Computed values

We ran r2SCAN on B4 Be1 Ti1 [Immm] and found that its volumetric mass density is 3.41 g/cm³, its ΔE vs. competing phases is 243 meV/atom, its cohesion energy is 5.89 eV/atom and its DOS(EF) is 0.23 per eV per atom.

When molybdic oxide [P21] is calculated with r2SCAN+D4, the volumetric mass density is 4.38 g/cm³. As measured, MoO3 (Pnma) has a density of 4.69 g/cm³ (298 K).

We ran r2SCAN on Cs2 H2 Tl1 [R-3m] and found that its volumetric mass density is 4.37 g/cm³, its ΔE vs. competing phases is 19 meV/atom, its cohesion energy is 1.82 eV/atom and its DOS(EF) is 0.04 per eV per atom.

We ran r2SCAN on strontium tellurite [R3c] and found that its volumetric mass density is 4.94 g/cm³, its ΔE vs. competing phases is 85 meV/atom and its cohesion energy is 4.54 eV/atom. Measurements on SrTeO3 (phase not stated) find a density of 4.82 g/cm³.

We ran r2SCAN on Br6 Hf1 In1 Li1 [R3] and found that its volumetric mass density is 4.45 g/cm³, its ΔE vs. competing phases is 41 meV/atom and its cohesion energy is 3.47 eV/atom.

When Ca1 N2 Na1 [Imm2] is calculated with r2SCAN, the volumetric mass density is 2.60 g/cm³ and the ΔE vs. competing phases is 145 meV/atom.

When strontium dibromide [Pca21] is calculated with r2SCAN, the volumetric mass density is 3.99 g/cm³, the ΔE vs. competing phases is -825 meV/atom and the cohesion energy is 3.90 eV/atom. When SrBr2 (P4/n) is measured, the density is 4216 kg/m³ (297 K) and the cohesive energy is 3.83 eV per atom (heats of formation).

We ran r2SCAN+rVV10 on Ca1 In7 N2 [P-3m1] and found that its volumetric mass density is 6.79 g/cm³, its ΔE vs. competing phases is 45 meV/atom, its cohesion energy is 3.30 eV/atom and its DOS(EF) is 0.22 per eV per atom.

When bismuth orthotantalate [C2221] is calculated with r2SCAN, the volumetric mass density is 6.95 g/cm³, the ΔE vs. competing phases is 189 meV/atom and the cohesion energy is 5.84 eV/atom. In the lab, BiTaO4 (phase not stated) shows a density of 9.149 g/cm³ (from XRD lattice parameters).

We ran r2SCAN+rVV10 on AcGaO [R-3m] and found that its volumetric mass density is 7.97 g/cm³, its ΔE vs. competing phases is 42 meV/atom, its cohesion energy is 5.52 eV/atom and its DOS(EF) is 0.22 per eV per atom.

When Na2PdF [R-3m] is calculated with r2SCAN, the volumetric mass density is 4.76 g/cm³, the ΔE vs. competing phases is 107 meV/atom and the DOS(EF) is 0.14 per eV per atom.

When Cd2GaTe2Br3 [P3m1] is calculated with r2SCAN, the volumetric mass density is 5.20 g/cm³, the ΔE vs. competing phases is 58 meV/atom and the cohesion energy is 2.44 eV/atom.

We ran r2SCAN+rVV10 on Cl6 Hg2 Sn1 [C2/m] and found that its volumetric mass density is 4.64 g/cm³ and its cohesion energy is 2.40 eV/atom.

When C1 Sn1 Y2 [P63/mmc] is calculated with r2SCAN+rVV10, the volumetric mass density is 5.75 g/cm³, the ΔE vs. competing phases is 62 meV/atom, the cohesion energy is 5.66 eV/atom and the DOS(EF) is 0.27 per eV per atom.

We ran r2SCAN+rVV10 on Ru1 Sb1 Tc1 Ti1 [P42/mmc] and found that its volumetric mass density is 10.01 g/cm³, its ΔE vs. competing phases is 5 meV/atom, its cohesion energy is 5.79 eV/atom and its DOS(EF) is 0.01 per eV per atom.

When Al1 Ca1 Li1 [Pnma] is calculated with r2SCAN, the volumetric mass density is 1.79 g/cm³, the ΔE vs. competing phases is 20 meV/atom, the cohesion energy is 2.60 eV/atom and the DOS(EF) is 0.28 per eV per atom.

When L12 YPt3 [Pm-3m] is calculated with r2SCAN, the volumetric mass density is 16.28 g/cm³, the cohesion energy is 6.35 eV/atom and the DOS(EF) is 0.719 per eV per atom.

We ran r2SCAN on Na1 O7 Rb3 V2 [C2/m] and found that its volumetric mass density is 3.61 g/cm³, its ΔE vs. competing phases is -9 meV/atom and its cohesion energy is 4.96 eV/atom.

We ran r2SCAN+rVV10 on calcium bromide chloride [Pca21] and found that its volumetric mass density is 3.14 g/cm³ and its cohesion energy is 4.19 eV/atom.

When B4 Rh6 Ti1 [P-6m2] is calculated with r2SCAN, the volumetric mass density is 9.57 g/cm³, the ΔE vs. competing phases is 222 meV/atom, the cohesion energy is 5.99 eV/atom and the DOS(EF) is 0.70 per eV per atom.

When O1 P1 S3 Sr1 Tl1 [Pnma] is calculated with r2SCAN, the volumetric mass density is 4.14 g/cm³, the ΔE vs. competing phases is 53 meV/atom and the cohesion energy is 4.15 eV/atom.

When N1 Nb1 S1 [Pmmn] is calculated with r2SCAN, the volumetric mass density is 4.28 g/cm³ and the cohesion energy is 5.76 eV/atom.

We ran PBE on La1 Ni2 [I41/amd] and found that its volumetric mass density is 7.31 g/cm³, its ΔE vs. competing phases is 19 meV/atom, its cohesion energy is 4.90 eV/atom and its DOS(EF) is 0.93 per eV per atom.

When ScGaO3 [C2/m] is calculated with r2SCAN, the volumetric mass density is 4.59 g/cm³, the ΔE vs. competing phases is 0 meV/atom and the cohesion energy is 6.05 eV/atom.

When orthorhombic SBT [Cmc21] is calculated with r2SCAN, the volumetric mass density is 8.66 g/cm³, the ΔE vs. competing phases is -19 meV/atom and the cohesion energy is 6.02 eV/atom. Experimentally, SrBi2Ta2O9 (Cmc21) has a density of 8.801 g/cm³ (from XRD lattice parameters).

When Tb1 Tl9 [Cmmm] is calculated with r2SCAN, the volumetric mass density is 11.55 g/cm³ and the DOS(EF) is 0.475 per eV per atom.

When PdTa2S6 [C2/m] is calculated with r2SCAN+rVV10, the volumetric mass density is 6.25 g/cm³, the ΔE vs. competing phases is -29 meV/atom, the cohesion energy is 5.38 eV/atom and the DOS(EF) is 0.07 per eV per atom.

When CaPb2Cl6 [I4/mmm] is calculated with r2SCAN+rVV10, the volumetric mass density is 4.57 g/cm³, the ΔE vs. competing phases is 41 meV/atom and the cohesion energy is 3.68 eV/atom.

We ran optB86b-vdW on Ag1 Br6 In1 Mg1 [P312] and found that its volumetric mass density is 4.74 g/cm³ and its ΔE vs. competing phases is 0 meV/atom.

When Ba1 Cu1 S4 [P4/m] is calculated with r2SCAN+rVV10, the volumetric mass density is 3.57 g/cm³, the ΔE vs. competing phases is 78 meV/atom, the cohesion energy is 4.01 eV/atom and the DOS(EF) is 0.19 per eV per atom.

When Ge1 O6 Ti2 [C2/m] is calculated with r2SCAN, the volumetric mass density is 4.63 g/cm³, the ΔE vs. competing phases is 44 meV/atom and the cohesion energy is 6.15 eV/atom.

We ran r2SCAN on La1 N3 [C2/m] and found that its volumetric mass density is 4.31 g/cm³, its ΔE vs. competing phases is 99 meV/atom, its cohesion energy is 5.26 eV/atom and its DOS(EF) is 0.49 per eV per atom.